{"formula": "Rh₂HfSc", "sg": "P4/mmm, #123", "xc": "r2SCAN", "imaginary part of the interband dielectric function at 0.5 eV": 50, "imaginary part of the interband dielectric function at 0.75 eV": 21, "imaginary part of the interband dielectric function at 1 eV": 10, "imaginary part of the interband dielectric function at 1.25 eV": 9.3, "imaginary part of the interband dielectric function at 1.5 eV": 11, "imaginary part of the interband dielectric function at 2 eV": 9.0}
{"formula": "hexagonal GdSi₂", "xc": "r2SCAN", "imaginary part of the interband dielectric function at 3 eV": 11, "imaginary part of the interband dielectric function at 5 eV": 8.7}
{"formula": "Ba2Au4In3Bi", "sg": "P-4m2", "xc": "r2SCAN", "imaginary part of the interband dielectric function at 3 eV": 6.5, "imaginary part of the interband dielectric function at 5 eV": 6.0}
{"formula": "InAgSc₂", "sg": "P4/mmm, #123", "xc": "r2SCAN", "imaginary part of the interband dielectric function at 0.5 eV": 27, "imaginary part of the interband dielectric function at 0.75 eV": 23, "imaginary part of the interband dielectric function at 1 eV": 20, "imaginary part of the interband dielectric function at 1.25 eV": 28, "imaginary part of the interband dielectric function at 1.5 eV": 23, "imaginary part of the interband dielectric function at 2 eV": 15}
{"formula": "Cu₅Pt₆Ge", "sg": "Cmmm, #65", "xc": "r2SCAN", "imaginary part of the interband dielectric function at 3 eV": 13, "imaginary part of the interband dielectric function at 5 eV": 6.1}
{"formula": "La₅Ba", "sg": "P4/mmm, #123", "xc": "r2SCAN", "imaginary part of the interband dielectric function at 0.5 eV": 96, "imaginary part of the interband dielectric function at 0.75 eV": 73, "imaginary part of the interband dielectric function at 1 eV": 57, "imaginary part of the interband dielectric function at 1.25 eV": 37, "imaginary part of the interband dielectric function at 1.5 eV": 27, "imaginary part of the interband dielectric function at 2 eV": 18}
{"formula": "ScRuSn4", "sg": "I4/mcm", "xc": "r2SCAN", "imaginary part of the interband dielectric function at 0.5 eV": 88, "imaginary part of the interband dielectric function at 0.75 eV": 38, "imaginary part of the interband dielectric function at 1 eV": 22, "imaginary part of the interband dielectric function at 1.25 eV": 25, "imaginary part of the interband dielectric function at 1.5 eV": 29, "imaginary part of the interband dielectric function at 2 eV": 24}
{"formula": "Au₂Ca₃Ge₄", "sg": "C2/m, #12", "xc": "r2SCAN", "imaginary part of the interband dielectric function at 3 eV": 11, "imaginary part of the interband dielectric function at 5 eV": 6.3}
{"formula": "RhCoTi₂", "sg": "Fm-3m, #225", "xc": "r2SCAN", "imaginary part of the interband dielectric function at 0.5 eV": 66, "imaginary part of the interband dielectric function at 0.75 eV": 41, "imaginary part of the interband dielectric function at 1 eV": 25, "imaginary part of the interband dielectric function at 1.25 eV": 20, "imaginary part of the interband dielectric function at 1.5 eV": 16, "imaginary part of the interband dielectric function at 2 eV": 22}
{"formula": "ErPdSn", "sg": "P-62m", "xc": "r2SCAN", "imaginary part of the interband dielectric function at 3 eV": 16, "imaginary part of the interband dielectric function at 5 eV": 7.1}
{"formula": "Mn₂YbAs₂", "sg": "P-3m1, #164", "xc": "r2SCAN", "imaginary part of the interband dielectric function at 3 eV": 9.6, "imaginary part of the interband dielectric function at 5 eV": 8.7}
{"formula": "Ir₅Hf₄Ca", "sg": "P4/mmm, #123", "xc": "r2SCAN", "imaginary part of the interband dielectric function at 3 eV": 10, "imaginary part of the interband dielectric function at 5 eV": 14}
{"formula": "InCu₂Sr₂", "sg": "Cmmm, #65", "xc": "r2SCAN", "imaginary part of the interband dielectric function at 3 eV": 9.0, "imaginary part of the interband dielectric function at 5 eV": 3.0}
{"formula": "NbPd6Zn", "sg": "P4/mmm", "xc": "r2SCAN", "imaginary part of the interband dielectric function at 3 eV": 20, "imaginary part of the interband dielectric function at 5 eV": 7.0}
{"formula": "In5Ga2Sn4", "sg": "C2/m", "xc": "r2SCAN", "imaginary part of the interband dielectric function at 3 eV": 7.2, "imaginary part of the interband dielectric function at 5 eV": 1.7}
{"formula": "CuPd₂Mg", "sg": "Fm-3m, #225", "xc": "r2SCAN", "imaginary part of the interband dielectric function at 3 eV": 9.8, "imaginary part of the interband dielectric function at 5 eV": 5.8}
{"formula": "Ga₄CuNiSc₂", "sg": "Amm2, #38", "xc": "r2SCAN", "imaginary part of the interband dielectric function at 3 eV": 16, "imaginary part of the interband dielectric function at 5 eV": 9.6}
{"formula": "Ag2Zn3Al7", "sg": "P2/m", "xc": "r2SCAN", "imaginary part of the interband dielectric function at 0.5 eV": 174, "imaginary part of the interband dielectric function at 0.75 eV": 108, "imaginary part of the interband dielectric function at 1 eV": 79, "imaginary part of the interband dielectric function at 1.25 eV": 64, "imaginary part of the interband dielectric function at 1.5 eV": 50, "imaginary part of the interband dielectric function at 2 eV": 30}
{"formula": "Pt₇Sb", "sg": "Fm-3m, #225", "xc": "r2SCAN", "imaginary part of the interband dielectric function at 0.5 eV": 140, "imaginary part of the interband dielectric function at 0.75 eV": 118, "imaginary part of the interband dielectric function at 1 eV": 66, "imaginary part of the interband dielectric function at 1.25 eV": 40, "imaginary part of the interband dielectric function at 1.5 eV": 30, "imaginary part of the interband dielectric function at 2 eV": 24}
{"formula": "La2Au", "sg": "C2/m", "xc": "r2SCAN", "imaginary part of the interband dielectric function at 3 eV": 5.9, "imaginary part of the interband dielectric function at 5 eV": 5.4}
{"formula": "YPd4Ge2", "sg": "P42/mnm", "xc": "r2SCAN", "imaginary part of the interband dielectric function at 3 eV": 8.3, "imaginary part of the interband dielectric function at 5 eV": 6.1}
{"formula": "Al₂CuTi", "sg": "P4/mmm, #123", "xc": "r2SCAN", "imaginary part of the interband dielectric function at 3 eV": 16, "imaginary part of the interband dielectric function at 5 eV": 12}
{"formula": "RuSi", "sg": "Pnma, #62", "xc": "r2SCAN", "imaginary part of the interband dielectric function at 0.5 eV": 20, "imaginary part of the interband dielectric function at 0.75 eV": 16, "imaginary part of the interband dielectric function at 1 eV": 14, "imaginary part of the interband dielectric function at 1.25 eV": 14, "imaginary part of the interband dielectric function at 1.5 eV": 17, "imaginary part of the interband dielectric function at 2 eV": 16}
{"formula": "Al₃Mo₁₂Si", "sg": "Pmmm, #47", "xc": "r2SCAN", "imaginary part of the interband dielectric function at 0.5 eV": 54, "imaginary part of the interband dielectric function at 0.75 eV": 56, "imaginary part of the interband dielectric function at 1 eV": 50, "imaginary part of the interband dielectric function at 1.25 eV": 45, "imaginary part of the interband dielectric function at 1.5 eV": 38, "imaginary part of the interband dielectric function at 2 eV": 31}